{"formula": "AgScO", "sg": "P4/nmm, tetragonal", "case": "using the LuAgO cell parameters", "xc": "HSE06 hybrid DFT", "density of states within about 0.2 eV of the Fermi energy [states/eV per atom]": 0.213}
{"formula": "polar orthorhombic zirconia", "case": "(010)-plane biaxial strain: +1%", "xc": "r2SCAN meta-GGA", "static ε_r": 27.1, "measured": "unstrained ZrO2 (phase not stated): static permittivity = 25 (approximate value)"}